DFT results

formula; symmetry; case; method; computed band gap [eV]
KPt4SiAs2; #123; ISPIN = 1; r2SCAN meta-GGA; 0.00